{"compound": "TaW₃Si₈(0 1 0)", "space_group": "Cmmm, orthorhombic", "system": "11.8 Å thick film", "method": "PET-MAD-S 1.6 (machine-learned potential)", "E_surf [J/m^2]": 2.12}
{"compound": "marcasite-type FeSe2", "space_group": "Pnnm", "system": "(010) surface, 14.5 Å film", "method": "r²SCAN", "remark": "doubtful", "E_surf [J/m^2]": 1.11}
{"compound": "chalcopyrite NaPN₂(1 1 0)", "space_group": "I-42d, tetragonal", "system": "10.5 Å thick film", "method": "DFT-LDA", "remark": "doubtful: it includes the strain energy of another functional's geometry", "E_surf [J/m^2]": 1.77}
{"compound": "FeCoB₂(1 0 0)", "space_group": "Pmn2₁, orthorhombic", "system": "9.0 Å thick film", "method": "GGA-PBEsol", "E_surf [J/m^2]": 3.40}
{"compound": "ScTaGa2As2", "space_group": "F222", "system": "(110) surface, 8.8 Å film", "method": "PBE+rVV10L", "remark": "doubtful: it includes the strain energy of another functional's geometry", "E_surf [J/m^2]": 0.86}
{"compound": "L12 AuPd₃(1 1 1)", "space_group": "Pm-3m, cubic", "system": "4.5 Å thick film", "method": "PET-OMat-S (machine-learned potential)", "E_surf [J/m^2]": 1.21}
{"compound": "rock-salt germanium monotelluride(1 0 0)", "space_group": "Fm-3m, cubic", "system": "18.0 Å thick film", "method": "DFT-LDA", "remark": "doubtful: the cells may differ in a second way, such as a distortion that only some of them made, so their differences needn't come from the stated change", "E_surf [J/m^2]": 0.28}
{"compound": "fluorite-type CoSi2", "space_group": "Fm-3m", "system": "(111) surface, 15.5 Å film", "method": "DFT-LDA", "remark": "doubtful: it includes the strain energy of another functional's geometry", "E_surf [J/m^2]": 1.77}
{"compound": "CuCrS2", "space_group": "R3m", "system": "(11-20) surface, 6.9 Å film", "method": "DFT-LDA", "remark": "doubtful: it includes the strain energy of another functional's geometry", "E_surf [J/m^2]": 0.91}
{"compound": "HZO (HfZrO₄)", "space_group": "P2₁/m, monoclinic", "system": "(0 1 0) facet, 7.1 Å thick film", "method": "DFT-LDA", "remark": "doubtful: it includes the strain energy of another functional's geometry", "E_surf [J/m^2]": 1.67}
{"compound": "PbSbO2Cl", "space_group": "Cmcm", "system": "(100) surface, 11.4 Å film", "method": "GGA-PBEsol", "remark": "doubtful: it includes the strain energy of another functional's geometry", "E_surf [J/m^2]": 0.65}
{"compound": "WGeSi", "space_group": "I4mm", "system": "(110) surface, 13.9 Å film", "method": "GGA-PBE", "E_surf [J/m^2]": 1.96}
{"compound": "ferroelectric orthorhombic zirconium oxide(1 0 0)", "system": "5.3 Å thick film", "method": "GGA-PBEsol", "remark": "doubtful: it includes the strain energy of another functional's geometry", "E_surf [J/m^2]": 1.31, "experimental value": "ZrO2 (monoclinic, P21/c): mean surface energy 1.9 J/m² (surface enthalpy, derived from experimental data)"}
{"compound": "HfIrSi₂(1 0 0)", "space_group": "Pmn2₁, orthorhombic", "system": "8.1 Å thick film", "method": "SevenNet-0 (machine-learned potential)", "E_surf [J/m^2]": 0.97}
{"compound": "WRuO₄(0 0 1)", "space_group": "P-42₁m, tetragonal", "system": "11.3 Å thick film", "method": "GGA-PBEsol", "E_surf [J/m^2]": 1.91}
{"compound": "hafnium titanate (HfTiO₄)", "space_group": "P2₁2₁2, orthorhombic", "system": "(0 1 0) facet, 7.6 Å thick film", "method": "GGA-PBEsol", "E_surf [J/m^2]": 1.40}